{"formula": "As₅P₃", "sg": "P3m1", "xc": "r2SCAN+D3(BJ)", "density [g/cm³]": 4.165, "mean distance to the nearest neighbour [Å]": 2.381, "lattice constant a [Å]": 6.945, "lattice constant c [Å]": 4.462, "mean distance from P to its 3 nearest neighbours [Å]": 2.372, "mean distance from As to its 3 nearest neighbours [Å]": 2.410}
{"formula": "Ta₃Nb₃MoW₂Mn₃", "sg": "Imm2", "xc": "r2SCAN", "density [g/cm³]": 12.90, "mean distance to the nearest neighbour [Å]": 2.720, "lattice constant a [Å]": 4.451, "lattice constant b [Å]": 13.34, "lattice constant c [Å]": 6.288, "mean distance from Mo to its 8 nearest neighbours [Å]": 2.719}
{"formula": "RuPtAl₂", "sg": "P4/mmm", "xc": "r2SCAN", "density [g/cm³]": 10.68, "mean distance to the nearest neighbour [Å]": 2.606, "lattice constant a [Å]": 4.178, "lattice constant c [Å]": 3.117, "mean distance from the Ru site to its 12 nearest neighbours [Å]": 2.722}
{"formula": "PbCd2SSe2", "sg": "P3m1", "xc": "r2SCAN", "density [g/cm³]": 7.162, "mean distance to the nearest neighbour [Å]": 2.838, "lattice constant a [Å]": 4.077, "lattice constant c [Å]": 10.02, "mean distance from the Pb site to its 6 nearest neighbours [Å]": 3.005}
{"formula": "Mg₂HfTiO₆", "sg": "R3", "xc": "HSE06", "density [g/cm³]": 5.747, "mean distance to the nearest neighbour [Å]": 1.963, "lattice constant a [Å]": 5.162, "lattice constant c [Å]": 13.94, "mean distance from Ti to its 3 nearest neighbours [Å]": 1.884, "mean distance from Hf to its 3 nearest neighbours [Å]": 2.000}
{"formula": "Cu₅PdSn₂", "sg": "I4/mmm", "xc": "PBEsol", "density [g/cm³]": 9.669, "mean distance to the nearest neighbour [Å]": 2.715, "lattice constant a [Å]": 5.449, "lattice constant c [Å]": 7.654, "mean distance from Pd to its 12 nearest neighbours [Å]": 2.718, "mean distance from Cu to its 12 nearest neighbours [Å]": 2.718}
{"formula": "CaAg₃Si", "sg": "I4mm", "xc": "r2SCAN", "density [g/cm³]": 6.341, "mean distance to the nearest neighbour [Å]": 2.637, "lattice constant a [Å]": 4.304, "lattice constant c [Å]": 11.08, "mean distance from the Ag site to its first shell of neighbours [Å]": 2.505}
{"formula": "Sc₂PdGa₃", "sg": "P3m1", "xc": "r2SCAN", "density [g/cm³]": 6.236, "mean distance to the nearest neighbour [Å]": 2.631, "lattice constant a [Å]": 4.266, "lattice constant c [Å]": 6.851, "mean distance from the Pd site to its 10 nearest neighbours [Å]": 2.804}
{"formula": "CaTe", "sg": "F4̄3m", "xc": "HSE06", "density [g/cm³]": 3.120, "mean distance to the nearest neighbour [Å]": 3.072, "lattice constant a [Å]": 7.094, "mean distance from the Ca site to its 4 nearest neighbours [Å]": 3.072, "measured": "CaTe (B1, Fm-3m): density 4.33 g/cm³"}
{"formula": "HfTiNbGa", "sg": "P4mm", "xc": "r2SCAN", "density [g/cm³]": 9.037, "mean distance to the nearest neighbour [Å]": 2.823, "lattice constant a [Å]": 3.365, "lattice constant c [Å]": 6.311, "mean distance from the Ga site to its 14 nearest neighbours [Å]": 3.043}
{"formula": "BaSrFe4P4", "sg": "Cmmm", "xc": "PBEsol", "density [g/cm³]": 5.717, "mean distance to the nearest neighbour [Å]": 2.389, "lattice constant a [Å]": 5.341, "lattice constant b [Å]": 11.65, "lattice constant c [Å]": 5.341, "mean distance from Ba to its 22 nearest neighbours [Å]": 3.490}
{"formula": "BeS", "sg": "P42/mnm", "xc": "HSE06", "density [g/cm³]": 2.278, "mean distance to the nearest neighbour [Å]": 2.082, "lattice constant a [Å]": 5.894, "lattice constant c [Å]": 3.448, "mean distance from S to its 4 nearest neighbours [Å]": 2.104, "measured": "BeS (cubic, F-43m): density 2.36 g/cm³ (298 K)"}